Simulation summary

r²SCAN+rVV10 predicts that the reaction pyrrole → C4H4N* + H* (by C-H scission, with the H going to the surface's N) on bare TiN(100) (1.16 nm² cell) (remark: its electronic state is in doubt) has a H–N separation at the saddle point for the bond that forms of 1.26 Å, a dTS(C–H) of the bond cleaved in the reaction of 1.48 Å and a minimum possible magnitude of the transition state's imaginary frequency of 1155 1/cm.
r²SCAN+rVV10//PBE0-D3(BJ) gives the gas-phase reaction CH3N(CH3)CCH → CH3NCCH + CH3 a molar enthalpy of reaction at 298 K of 234.1 kJ/mol.
r²SCAN gives V_O near the orthorhombic Hf0.5Zr0.5O2(100)/amorphous SiO2 interface (4.6 Å into the amorphous SiO2 from interface 2, at a site bonded to 2 Si) (remark: one site in one model; not converged with the cell's size; the same calculation in HSE06 missed its lab check) an effective correlation energy U for defect charge q = +1 of -2.66 eV.
r²SCAN+rVV10 gives rutile TiO2 with 1 Zn_Ti and 2 H_i per 8-f.u. cell (lowest arrangement found, stress-free, space group Cm, the ideal rutile cell's axes a ≤ b) (remark: not checked against measurements) a lattice constant a of 4.548 Å, a b lattice parameter of 4.725 Å, a c-axis length of 2.966 Å, a V per formula unit of 31.86 Å³ and a largest deviation of α, β or γ from 90° of 1.3 deg.
PBE0-D3(BJ)/SMD//B3LYP-D4 with 12 explicit outer waters gives the complex formation step C2H4N4 + [In(H2O)6]³⁺ ⇌ [In(C2H4N4)(H2O)5]³⁺ + H2O in aqueous medium (ligand, in any protonation state: 3-amino-1,2,4-triazole) (remark: the same calculation in ωB97M-V/SMD missed its lab check; the method's mean absolute error on like measurements is 2.2 log units) a log10 K_assoc at T = 25 °C of 3.4.
HSE06 on r²SCAN geometries gives an In atom (neighbours O at 2.06, 2.22, 2.26, 2.33, 2.52 and 2.55 Å; nearest metal Zn at 2.77 Å; 2.78 Å from the defect) with the most spin in its sphere at an O vacancy (charge +1; the missing O was bonded to 2 In and 2 Zn; nearest metals Zn at 1.7 Å, In at 2.3 Å, In at 2.8 Å, Zn at 3.1 Å and Ga at 3.1 Å) in amorphous In-Ga-Zn oxide (In:Ga:Zn = 1:1:2) (remark: not checked against measurements; a learned potential made the glass; it may ionize in a larger cell; this method's Ga and In couplings were 30 to 70% too small in two measured radicals; the isotropic part lacks core polarization; this form is never the stable one in HSE06) a ¹¹⁵In hyperfine tensor average (Axx + Ayy + Azz)/3 of 2936 MHz, a ¹¹⁵In hyperfine interaction along the principal axis of weakest coupling of 2883 MHz, an intermediate-magnitude principal value of the ¹¹⁵In hyperfine tensor of 2887 MHz and a ¹¹⁵In hyperfine coupling tensor principal component (largest in magnitude) of 3039 MHz.
r²SCAN ΔSCF on r²SCAN+rVV10 geometries predicts that a surface O atom (bonded to H and Si, and to Ga of the adsorbate; donating an H bond to O; 0.1 Å below the adsorbate-free surface's top heavy atom) beside the adsorbed product of the step Ga-O-H* + Hf(NMe2)4 → Ga-O-Hf(NMe2)3* + HNMe2 (earlier: GaMe3 binds at O-H and loses Me as CH4, then H2O replaces the grafted group's Me with OH, releasing CH4 (twice)) on α-cristobalite SiO2(101) surface with 4.9 single silanol groups per nm² (coverage 0.61 per nm²) (remark: its lab check passed, but had no case like this; the product may have lower forms) has an O 1s core-level binding energy (CLBE, from the surface's pre-adsorption vacuum level, aligned to one measured peak) of 539.59 eV, an O 1s CLS relative to the substrate component of 1.62 eV, an initial-state term of ΔEB(O 1s) relative to the substrate line of 1.61 eV and an O 1s final-state shift vs. the substrate line of 0.01 eV.
DD-RSH-CAM gives a W_{i} center in 4H-carborundum (remark: a lower state may be missing; this method missed its lab check on levels) an emission FWHM at 300 K for electron capture in charge state +2 of 0.47 eV.